DFT results

We ran HSE06 on monoclinic AlGaNb2O8 (space group Cm, No. 8) (uniaxial strain ∥ [001]: +1%) and found that its calculated smallest valence-to-conduction band gap at the same k-point is 5.378 eV. When trigonal ZrP2O6H2 (space group P-3m1, No. 164) is calculated with LDA, the calculated smallest valence-to-conduction band gap at the same k-point is 4.330 eV. When rhombohedral CdMg2S2Se (space group R3m, No. 160) is calculated with HSE06, the calculated smallest valence-to-conduction band gap at the same k-point is 2.618 eV. When trigonal In2GaSe2S (space group P3m1, No. 156) is calculated with r²SCAN0, the calculated smallest valence-to-conduction band gap at the same k-point is 2.183 eV. When trigonal SiSn (space group P3m1, No. 156) is calculated with evGW0@PBEsol, the calculated smallest valence-to-conduction band gap at the same k-point is 0.746 eV. When RuO4 (space group C2/c) is calculated with HSE06+D3(BJ), the calculated smallest valence-to-conduction band gap at the same k-point is 3.571 eV and the median optical transition energy is 6.317 eV. When Pb2STe (space group R3m) (+1% biaxial strain in the (0001) plane) is calculated with HSE06, the calculated smallest valence-to-conduction band gap at the same k-point is 1.017 eV. We ran PBE0 on tetragonal CuAuAl2S4 (space group I-4, No. 82) (at p = 2 GPa) and found that its calculated smallest valence-to-conduction band gap at the same k-point is 3.338 eV. When cubic Li3SO4F (space group P-43m, No. 215) is calculated with HSE06, the calculated smallest valence-to-conduction band gap at the same k-point is 9.209 eV. We ran PBEsol on cubic LiTiRhGe (space group F-43m, No. 216) and found that its calculated smallest valence-to-conduction band gap at the same k-point is 1.627 eV. When trigonal HfSn2SSe5 (space group P3m1, No. 156) (uniaxial strain ∥ [1-100]: -0.75%) is calculated with HSE06+D3, the calculated smallest valence-to-conduction band gap at the same k-point is 1.724 eV, the harmonic mean of the directional hole effective masses is 0.479 m_0, the elastic strain energy is 0.060 meV/atom and the longitudinal stress in uniaxial tension (+) or compression (−) is -0.855 GPa. When cubic CsNa2Bi (space group Fm-3m, No. 225) is calculated with PBEsol+D3, the calculated smallest valence-to-conduction band gap at the same k-point is 0.214 eV. When trigonal MgZn5S3Te3 (space group P3m1, No. 156) (uniaxial strain ∥ [11-20]: +0.75%) is calculated with PBEsol, the calculated smallest valence-to-conduction band gap at the same k-point is 0.406 eV. We ran SCAN on 9R perovskite barium metasilicate ((0001) plane strained biaxially by +1.5%) and found that its calculated smallest valence-to-conduction band gap at the same k-point is 4.163 eV. We ran GW (G₀W₀@HSE06) on trigonal Ti2SnPtS8 (space group P3m1, No. 156) and found that its calculated smallest valence-to-conduction band gap at the same k-point is 1.459 eV. When Cu4InGaAl2S8 (space group Amm2) (-1% uniaxial strain along [100]) is calculated with HSE06, the calculated smallest valence-to-conduction band gap at the same k-point is 2.003 eV.